First-principles data

At the r²SCAN level, the 99Ru Mössbauer spectrum of V3MnRu4 [R-3m] shows an average Mössbauer isomer shift (IS) referenced to ruthenium metal of 0.02 mm/s. According to r²SCAN, recoil-free γ-ray resonance absorption by ruthenium-99 in Ga4Ru5Ta [P4/mmm] has an average Mössbauer isomer shift (IS) referenced to ruthenium metal of -0.48 mm/s. At the r²SCAN level, the 99Ru Mössbauer spectrum of HfRu6Al5 [Immm] shows an average Mössbauer isomer shift (IS) referenced to ruthenium metal of -0.36 mm/s. At the r²SCAN level, recoil-free γ-ray resonance absorption by ruthenium-99 in AlRuLa [Pnma] shows an average Mössbauer isomer shift (IS) referenced to ruthenium metal of -0.02 mm/s. At the r²SCAN level, recoil-free γ-ray resonance absorption by ruthenium-99 in InRu5Y2Si2 [P4/mbm] shows an average Mössbauer isomer shift (IS) referenced to ruthenium metal of -0.45 mm/s. At the r²SCAN level, recoil-free γ-ray resonance absorption by ruthenium-99 in Ru5VTi6 [Immm] shows an average Mössbauer isomer shift (IS) referenced to ruthenium metal of 0.05 mm/s. At the r²SCAN level, recoil-free γ-ray resonance absorption by ruthenium-99 in AgRu3Y4 [P4/mmm] shows an average Mössbauer isomer shift (IS) referenced to ruthenium metal of -0.15 mm/s. According to r²SCAN, recoil-free γ-ray resonance absorption by ruthenium-99 in Ru2Zr3 [P4/mmm] has an average Mössbauer isomer shift (IS) referenced to ruthenium metal of -0.04 mm/s. According to r²SCAN, the 99Ru Mössbauer spectrum of NiRu4Ir [Amm2] has an average Mössbauer isomer shift (IS) referenced to ruthenium metal of -0.02 mm/s. According to r²SCAN, recoil-free γ-ray resonance absorption by ruthenium-99 in RuMgY [P-62m] has an average Mössbauer isomer shift (IS) referenced to ruthenium metal of -0.01 mm/s. According to r²SCAN, recoil-free γ-ray resonance absorption by ruthenium-99 in Ru5NbZr2B2 [P4/mbm] has an average Mössbauer isomer shift (IS) referenced to ruthenium metal of -0.13 mm/s. At the r²SCAN level, the 99Ru Mössbauer spectrum of Ta2VRu5 [Pbam] shows an average Mössbauer isomer shift (IS) referenced to ruthenium metal of -0.04 mm/s. At the r²SCAN level, the 99Ru Mössbauer spectrum of Sc6Ru2Bi [Immm] shows an average Mössbauer isomer shift (IS) referenced to ruthenium metal of 0.23 mm/s. At the r²SCAN level, recoil-free γ-ray resonance absorption by ruthenium-99 in InRu4Ti5 [P4/mmm] shows an average Mössbauer isomer shift (IS) referenced to ruthenium metal of 0.04 mm/s. According to r²SCAN, the 99Ru Mössbauer spectrum of Ta5Ru6In [P2/m] has an average Mössbauer isomer shift (IS) referenced to ruthenium metal of -0.11 mm/s. At the r²SCAN level, recoil-free γ-ray resonance absorption by ruthenium-99 in Ru10Mo3Sc3B4 [Amm2] shows an average Mössbauer isomer shift (IS) referenced to ruthenium metal of -0.10 mm/s. At the r²SCAN level, recoil-free γ-ray resonance absorption by ruthenium-99 in Ru3Zr5 [P4/mmm] shows an average Mössbauer isomer shift (IS) referenced to ruthenium metal of -0.06 mm/s. At the r²SCAN level, recoil-free γ-ray resonance absorption by ruthenium-99 in GaRu8Fe4Si3 [R-3m] shows an average Mössbauer isomer shift (IS) referenced to ruthenium metal of -0.40 mm/s. According to r²SCAN, recoil-free γ-ray resonance absorption by ruthenium-99 in IrRu3Zr4 [Pmmm] has an average Mössbauer isomer shift (IS) referenced to ruthenium metal of -0.07 mm/s. According to r²SCAN, recoil-free γ-ray resonance absorption by ruthenium-99 in Ru3MoV2 [P4/mmm] has an average Mössbauer isomer shift (IS) referenced to ruthenium metal of 0.09 mm/s. At the r²SCAN level, recoil-free γ-ray resonance absorption by ruthenium-99 in ZnRu2Sc3 [P-3m1] shows an average Mössbauer isomer shift (IS) referenced to ruthenium metal of 0.00 mm/s. According to r²SCAN, recoil-free γ-ray resonance absorption by ruthenium-99 in CuRu4Hf5 [P4/mmm] has an average Mössbauer isomer shift (IS) referenced to ruthenium metal of -0.06 mm/s. According to r²SCAN, the 99Ru Mössbauer spectrum of TiRu3Ga2 [P4/mmm] has an average Mössbauer isomer shift (IS) referenced to ruthenium metal of -0.39 mm/s. At the r²SCAN level, recoil-free γ-ray resonance absorption by ruthenium-99 in Ru5MnSc2B2 [P4/mbm] shows an average Mössbauer isomer shift (IS) referenced to ruthenium metal of -0.13 mm/s. At the r²SCAN level, recoil-free γ-ray resonance absorption by ruthenium-99 in PtRu5Sc6 [Cmmm] shows an average Mössbauer isomer shift (IS) referenced to ruthenium metal of -0.14 mm/s. At the r²SCAN level, recoil-free γ-ray resonance absorption by ruthenium-99 in Ru7Co [P-6m2] shows an average Mössbauer isomer shift (IS) referenced to ruthenium metal of 0.04 mm/s. At the r²SCAN level, recoil-free γ-ray resonance absorption by ruthenium-99 in Ru5V2P [Pbam] shows an average Mössbauer isomer shift (IS) referenced to ruthenium metal of -0.14 mm/s. At the r²SCAN level, recoil-free γ-ray resonance absorption by ruthenium-99 in Ru5MnHf4 [P4/mmm] shows an average Mössbauer isomer shift (IS) referenced to ruthenium metal of -0.13 mm/s. According to r²SCAN, the 99Ru Mössbauer spectrum of Dy2Ru3Ge5 [Ibam] has an average Mössbauer isomer shift (IS) referenced to ruthenium metal of -0.44 mm/s. At the r²SCAN level, the 99Ru Mössbauer spectrum of CuRu2(P2O7)2 [P-1] shows an average Mössbauer isomer shift (IS) referenced to ruthenium metal of -0.53 mm/s. At the r2SCAN+rVV10 level, the 99Ru Mössbauer spectrum of Y5Ru2Te2 [Cmcm] shows an average Mössbauer isomer shift (IS) referenced to ruthenium metal of 0.17 mm/s. At the r²SCAN level, the 99Ru Mössbauer spectrum of V4CrRu5 [P4/mmm] shows an average Mössbauer isomer shift (IS) referenced to ruthenium metal of 0.05 mm/s.